Task: estimate the r2SCAN+rVV10 result for KCu3S3 [C2/m].
Answer: magnetic moment 0.00 μB per atom

Task: estimate the DFT (r2SCAN) result for Eu2MgH6 [P-3m1].
Answer: formation energy -0.55 eV per atom

Task: estimate the DFT (PBE) result for Ba2V5O9 [P4/mmm].
Answer: bulk modulus 183 GPa

Q: What does hybrid DFT (HSE06) give for rhombohedral CaUO4?
A: The calculated band gap is 3.83 eV.

Task: estimate the HSE06+D3 result for Li4NbS2Cl3 [P-6m2].
Answer: magnetic moment 0.00 μB per atom

Task: estimate the r2SCAN+U result for LiNiPtO4 [Imma] (remark: the magnetic order is undecided).
Answer: magnetic moment 0.00 μB per atom

Q: What does HSEsol give for Tl3NbS4 [P-43m]?
A: The magnetic moment is 0.00 μB per atom.

Task: estimate the r2SCAN+rVV10 result for Rb3GdF6 [P-3m1].
Answer: calculated least direct gap 5.46 eV

Task: estimate the r2SCAN+U+rVV10 result for MnPO4 [P2_1/c].
Answer: largest atomic moment 3.26 μB, magnetisation 0.00 T and lead of parallel spins over the best other order -3 meV per magnetic atom

Task: estimate the DFT (r2SCAN) result for CaMgBeN2 [P2_1/c].
Answer: density 2.86 g/cm³, energy above competing phases 81 meV/atom and cohesive energy 4.48 eV/atom

Q: What does LDA against the same mixture give for KCaO6(O2) [I-4c2] (compare: mixture)?
A: The energy in LDA above the mixture of its competing phases is 144 meV per atom.

Task: estimate the hybrid DFT (HSE06) result for Ta3O4 [P-1].
Answer: calculated band gap 1.84 eV

Q: What does PBEsol+DMFT at 600 K with a fixed double counting, paramagnetic give for tetragonal BaCoS2 [P4/nmm] (double counting: fixed, kelvin: 600)?
A: The paramagnet's gap by DMFT is 0.0 eV, the mass enhancement by DMFT is 2.9, the electronic heat capacity coefficient γ by DMFT, per formula unit is 21.4 mJ/(mol K²), the paramagnet's largest lasting local moment along one axis by DMFT is 1.2 μB and the largest instantaneous local moment along one axis by DMFT is 1.77 μB.

Q: What does DFT (r2SCAN) give for Zr3P [Cmcm]?
A: The magnetic moment is 0.00 μB per atom.

Task: estimate the r2SCAN+U result for NiCoF6 [R-3].
Answer: magnetic moment 0.88 μB per atom

Q: What does DFT (r2SCAN) give for Re3B [C2/m]?
A: The shear modulus is 147.6 GPa and the Young's modulus is 392 GPa.